DFT results

Hg1 Te1 in F$\bar{4}$3m, Sn-on-Te substitution, sublattice concentration 1/16 by LAK (remark: doubtful) -> substitution energy E$_{sub}$ 1.33 eV
As1 Au1 Sr1 in P$\bar{6}$m2, neutral antisite As on the Au sublattice, simulation box of 24 atoms by r2SCAN -> density of states within about 0.4 eV of the Fermi energy 0.188 states/eV per atom
Fe2 Nd2 O3 Se2(100) surface in I4/mmm, thickness t = 3.9 Å by EV93 -> computed energy band gap 0.00 eV
Ga1 I5 Na4(110) surface in C2/m, thickness t = 8.6 Å by r2SCAN -> VBM depth below vacuum 5.56 eV
Au3 Nb1 Zr4 in P4/mmm, W-on-Nb substitution, sublattice concentration 1/4 by PBEsol -> substitution energy E$_{sub}$ 0.04 eV
Al2 As3 In1(010) surface in Pmn2$_{1}$, thickness t = 12.4 Å by PBEsol+D3 -> conduction band minimum below the vacuum level 3.99 eV
Ag2 Cu1 in P4/mmm, neutral interstitial N, Ag-rich case, periodic cell with 24 atoms by MACE-MPA-0 (machine-learned potential) -> energy of formation 1.84 eV
IrCo in P-3m1, (10-11) surface, 4.4 Å film by HSE06 -> magnetic moment 1.43 Bohr magnetons per atom